formula, symmetry, functional, remark, result
yttrium oxytelluride, "I4/mmm, no. 139", r²SCAN+rVV10, or more, electron mass in the heaviest direction 50 mₑ
ZrTiN2I2, "Pmm2, no. 25", r²SCAN+D4, or more, electron mass in the heaviest direction 50 mₑ
CuCrSe2, R3m, r²SCAN, or more, electron mass in the heaviest direction 50 mₑ
CaGeI4, "Pmma, no. 51", r²SCAN, or more, electron mass in the heaviest direction 50 mₑ
CsSn2Br5, I4/mcm, r²SCAN+rVV10, or more, electron mass in the heaviest direction 50 mₑ
ZnZrS2Cl2, "P-3m1, no. 164", r²SCAN+D4, or more, electron mass in the heaviest direction 50 mₑ; hole mass in the heaviest direction 50 mₑ
Rb2AgAuBr6, C2/m, r²SCAN+rVV10, or more, electron mass in the heaviest direction 50 mₑ
LiLa4AgO8, "Cmmm, no. 65", r²SCAN, or more, electron mass in the heaviest direction 50 mₑ
Li2BaTa2O7, I4/mmm, r²SCAN, or more, electron mass in the heaviest direction 50 mₑ
ScGeTe3, "R-3, no. 148", r²SCAN, or more, electron mass in the heaviest direction 50 mₑ
Zr2PNI2, P21/m, r²SCAN+D4, or more, electron mass in the heaviest direction 50 mₑ
SrGa2As2O7, "R32, no. 155", r²SCAN, or more, electron mass in the heaviest direction 50 mₑ
Ac2GeI2, R-3m, r²SCAN+rVV10, or more, electron mass in the heaviest direction 50 mₑ
InSn2I5, "I4/mcm, no. 140", r²SCAN, or more, electron mass in the heaviest direction 50 mₑ
CuZrTaS5, "P21/m, no. 11", r²SCAN+rVV10, or more, electron mass in the heaviest direction 50 mₑ; hole mass in the heaviest direction 50 mₑ
Hf2ZrN3I3, "Pmmn, no. 59", r²SCAN+rVV10, or more, electron mass in the heaviest direction 50 mₑ
NaSnI3, "Imm2, no. 44", r²SCAN+rVV10, or more, electron mass in the heaviest direction 50 mₑ
Ac2Th2O6Te, "Cmcm, no. 63", r²SCAN, or more, electron mass in the heaviest direction 50 mₑ; hole mass in the heaviest direction 50 mₑ
CsLaNb2O7, P4/mmm, "a calculation of effective masses (r²SCAN on HSE06's structure, without spin-orbit coupling)", or more, electron mass in the heaviest direction 50 mₑ; hole mass in the heaviest direction 50 mₑ
LuI3, R-3, "a calculation of effective masses (r²SCAN on HSE06+D3's structure, without spin-orbit coupling)", or more, electron mass in the heaviest direction 50 mₑ
α-hafnium nitride bromide, -, "a calculation of effective masses (r²SCAN on HSE06+D3's structure, without spin-orbit coupling)", or more, electron mass in the heaviest direction 50 mₑ
Th2ZrN3Br3, Pmmn, r²SCAN+rVV10, or more, electron mass in the heaviest direction 50 mₑ; hole mass in the heaviest direction 50 mₑ
BiBrCl2, "Immm, no. 71", r²SCAN+D4, or more, electron mass in the heaviest direction 50 mₑ
LiCrTeSe, R3m, r²SCAN+rVV10, or more, electron mass in the heaviest direction 50 mₑ